formula & symmetry & functional & result \\
\hline
orthorhombic Sc$_2$Mn$_3$Si$_5$ (scandium manganese silicide) & No. 72 & DFT-r2SCAN & DOS(E$_F$) 0.23 per eV per atom \\
orthorhombic AgAlSnS$_4$ (silver aluminum tin sulfide) & No. 74 & DFT-r2SCAN & enthalpy of formation -0.71 eV per atom \\
Ba3Mg2Ag2Au4 & P-3m1 & DFT-r2SCAN & theoretical band gap E$_g$ 0.00 eV \\
hexagonal Er$_{12}$Re$_5$C$_{15}$ (erbium rhenium carbide) & No. 189 & DFT-r2SCAN & enthalpy of formation -0.54 eV per atom \\
rhombohedral Ag-In-Ga compound Ag$_2$InGa$_3$ & No. 166 & DFT-r2SCAN & indium electric field gradient (V$_{zz}$) -8.48 ×10²¹ V/m²; asymmetry parameter of the electric field gradient at In 0.00; abs(C$_Q$) for In 158 MHz; highest NQR transition frequency for In 26.4 MHz; gallium electric field gradient (V$_{zz}$) -4.63 ×10²¹ V/m²; asymmetry parameter of the electric field gradient at Ga 0.21 \\
rutile-like cobalt(II) dicyanamide & - & DFT-r2SCAN & enthalpy of formation 0.33 eV per atom \\
C30H28N2O4S4 & P-1 & r2SCAN+rVV10 shifted to the HSE06 gap & zero-frequency electronic refractive index 2.09; electronic dielectric constant 4.35; n at 589 nm 2.40; long-wavelength birefringence 0.998; optical birefringence at 589 nm 1.853; E$_{onset}$ (direct absorption, α = 1/μm) 1.87 eV \\
rhombohedral La-Ni-Rh compound LaNi$_2$Rh & No. 166 & DFT-r2SCAN & magnetization 0.17 T; electron spin polarisation at ε$_F$ -47 % \\
cubic strontium nitrate & No. 205 & DFT-r2SCAN & number of 2p electrons per nitrogen atom in filled states 1.8; occupied N 2p band centre relative to the VBM -7.35 eV; number of 2p electrons per oxygen atom in filled states 4.5; occupied O 2p band centre relative to the VBM -2.79 eV \\
LaAuCd2 & Cmcm & DFT-r2SCAN & L* value 82; redness (a*) 2; b* 0.00; C* 2 \\
orthorhombic C$_4$H$_6$FeO$_6$ & No. 19 & r2SCAN+U+rVV10 & elastic constant C$_{44}$ 14.7 GPa; elastic constant C$_{55}$ 14.8 GPa; elastic constant C$_{66}$ 19.7 GPa \\
monoclinic Sr-Ga-Sn compound SrGaSn$_3$ & No. 12 & DFT-r2SCAN & abs(C$_Q$) for Ga 16.8 MHz; highest NQR transition frequency for Ga 8.46 MHz \\
monoclinic Ca-La-Pt compound Ca$_2$LaPt$_2$ & No. 11 & DFT-r2SCAN & elastic constant C$_{11}$ 79.8 GPa; elastic constant C$_{12}$ 46.2 GPa; elastic constant C$_{13}$ 32.8 GPa; elastic constant C$_{22}$ 76.2 GPa; elastic constant C$_{23}$ 40.6 GPa; elastic constant C$_{33}$ 86.7 GPa \\
trigonal Y$_3$AsTe$_2$ & No. 164 & r2SCAN+rVV10 & elastic constant C$_{11}$ 124 GPa; elastic constant C$_{12}$ 35.6 GPa; elastic constant C$_{13}$ 55.6 GPa; elastic constant C$_{33}$ 102 GPa; elastic constant C$_{44}$ 59.3 GPa; elastic constant C$_{14}$ 24.9 GPa \\
Ba2Eu2BiAsO & I4mm & r2SCAN+rVV10 & number of 5p electrons per barium atom in filled states 5.9; occupied Ba 5p band centre relative to E$_F$ -14.41 eV; number of 5d electrons per europium atom in filled states 1.3; occupied Eu 5d band centre relative to E$_F$ -3.41 eV; number of 4f electrons per europium atom in filled states 6.9; occupied Eu 4f band centre relative to E$_F$ -0.32 eV \\
tetragonal Sr-Au-In compound SrAu$_4$In$_6$ & No. 121 & DFT-r2SCAN & average partial charge on strontium by Bader partitioning 1.43 e; average partial charge on gold by Bader partitioning -1.05 e; average partial charge on indium by Bader partitioning 0.46 e \\